Calculated properties

copper (Fm3̄m, no. 225), randomly located hydrogen interstitial defects (H_i), 12.0 per 100 lattice sites by r²SCAN on PBEsol geometries → rough proportion of the projected density of states (PDOS) at the Fermi energy due to copper 99 %, rough proportion of the projected density of states (PDOS) at the Fermi energy due to hydrogen 1 %
bare TiN(100) slab, bis(tert-butylimido)bis(dimethylamido)molybdenum adsorbed on a full inhibitor layer of butanethiol (bound by BuSH → C4H9S* + ½ H2; 5.6 per nm²), less one molecule per cell,, 1.78 nm² cell by optB88-vdW//r²SCAN+rVV10 (remark: not checked against measurements; its electronic state is in doubt; the reference layer relaxed to a lower form) → molecular adsorption energy (negative if bound) -0.99 eV
MoOCl₄_ads → MoOCl₃_ads + Cl_ads on silicon-terminated tetragonal MoSi₂(112) by rev-vdW-DF2 (remark: this method missed its lab check; the surface itself rearranges; the barrier may be too low, as DFT didn't follow the whole path; it probably has a faster way to split) → Ea from the adsorbed reactant 0.19 eV, ETS − E(gas-phase reactant) -2.72 eV
the gas-phase reaction Sr(C5Me5)2 + HF → Sr(C5Me5)F + C5Me5H by PBE0-D3(BJ) → modulus of the imaginary harmonic frequency of the transition structure 441 cm-1, r‡(F···H), breaking 1.102 angstrom, r‡(Sr···C), breaking 2.962 angstrom, forming C-H bond length in the transition state 1.481 angstrom, forming Sr-F bond length in the transition state 2.425 angstrom
NH₂ on N(CH₃)₂-precovered Mo(110) (4.5 N(CH₃)₂/nm²), 1.12 nm² cell by optB88-vdW//rev-vdW-DF2 (remark: the same calculation in rev-vdW-DF2 missed its lab check on clean surfaces; the layer rearranges into a higher form than its reference, and a lower one may exist) → E_form using NH₃ gas and H₂ gas as references -0.91 eV, ΔΔE_ads vs. clean surface (positive = weaker binding) 0.36 eV
CH₃C(C)CHC(CH₃)CHO* → CH₃C(C)CHC(CH₃)CO* + H* on Ru(0001) by RPBE//rev-vdW-DF2 → Ea from the adsorbed reactant 0.09 eV
gaseous Si(O)H, name: hydridooxosilicon by binary-encounter-Bethe (BEB) theory on Hartree-Fock orbitals with an ωB97M-V threshold (remark: not checked against measurements) → Maxwellian-averaged ionization rate coefficient at an electron temperature of 2 eV 1.2e-16 m³/s, Maxwellian-averaged ionization rate coefficient at an electron temperature of 3 eV 9.7e-16 m³/s, Maxwellian-averaged ionization rate coefficient at an electron temperature of 5 eV 6.5e-15 m³/s, Maxwellian-averaged ionization rate coefficient at an electron temperature of 10 eV 3.4e-14 m³/s
4H-silicon carbide (P6₃mc, no. 186), Bᵢ, 4H polytype, charge +1, no free-carrier scattering, averaged over directions by HSE06 (partly with r²SCAN force constants) + T-matrix and Boltzmann transport (remark: the same calculation in r2SCAN missed its lab check on dopants that give free carriers; the defect's scattering is probably a little low; from a small supercell, whose images affect the defect strongly) → number density of defects degrading the 300 K lattice thermal conductivity by 10% 9.5e+18 per cm³, number density of defects degrading the 300 K lattice thermal conductivity by 50% 2.1e+20 per cm³
barium-doped HfO₂ in the polar Pca2_1 phase, Ba on 3.12% of cation sites with compensating V_O on 1.56% of O sites, (001) film at +1% biaxial strain, one quasi-random Hf31BaO63 cell by r²SCAN+rVV10 → Z*(Ba), mean 2.85 e, Z*(Hf), mean 5.18 e, Z*(O), mean -2.59 e
uncovered Ir(111) surface, reaction C5H5* + H* → CpH (ligand's removal by adsorbed hydrogen; following CpH → C5H5* + H*), 1.02 nm² cell by rev-vdW-DF2//r²SCAN+rVV10 (remark: not checked against measurements) → ΔE_rxn (separated products) 2.48 eV, reaction energy ΔE before by-product desorption, products adsorbed 0.56 eV, desorption energy of the gaseous product 1.92 eV
Si-doped polar orthorhombic (Pca2_1) HfO₂ with Si on 3.12% of the cation sites and uncompensated vacancies on 3.12% of the O sites, stress-free, one quasi-random Hf31SiO62 cell, uniform polarization reversal with the polar and spacer layers swapping roles by r²SCAN+rVV10 (remark: not checked against measurements) → transition-state energy for polarization switching, relative to the initial polar state 71.6 meV per formula unit, energy of the switched state referenced to the as-built state, dopants staying on the same sites 36.3 meV per formula unit, half the switched polarization along c 49.6 μC/cm²
AlN(101̄0) + 19.4 F/nm² (adsorbed on the bare surface), reaction HF(g) → F(surface) + 1/2 H2(g), 0.93 nm² cell by HSE06//r²SCAN+rVV10 (remark: not checked against measurements; a rebuilt layer, which a real surface needn't reach) → mean ΔE_rxn from zero up to this coverage -0.84 eV